Calculations on a Si dangling bond with three C back bonds near the interface of SiO$_{2}$ on 4H-SiC{0001} polar faces (0.8 Å into the 4H-SiC from interface 1, the Si face, (0001), of 4H-SiC against SiO2, total charge -1, reaction: Si-H + H in a bond of the channel → bare Si + H2) with DFT-HSE06 (remark: one path at one site in one model; the bonds that change differ from those named; an end point may not be fully relaxed; the reactants have a lower arrangement; this method missed its lab check) yield an energy of the initial state relative to the neutral dangling bond alone, H2 in the gas and an electron at the conduction edge of 4H-SiC of 0.77 eV.